PBEsol gives a single Nb adatom at a close-packed step of Al(100) (remark: the same calculation in r2SCAN+rVV10 missed its lab check on barriers; the adatom is metastable, as it's lower once it enters or rearranges the surface; it may sink or react before it hops; functionals disagree on its spin) an activation energy for adatom hopping along the foot of the step of 0.216 eV, a descent saddle-point energy for the hop mechanism, relative to the upper-edge adsorption site of 1.988 eV and an exchange barrier for interlayer transport down the step, measured from the upper-edge site of 0.022 eV.

PBEsol gives an isolated Mg adatom at the B-type step (triangular microfacet) on Zn(0001) (remark: the same calculation in r2SCAN+rVV10 missed its lab check on barriers) an activation energy for adatom hopping along the foot of the step of 0.166 eV, a descent saddle-point energy for the hop mechanism, relative to the upper-edge adsorption site of 0.068 eV and an exchange barrier for interlayer transport down the step, measured from the upper-edge site of 0.009 eV.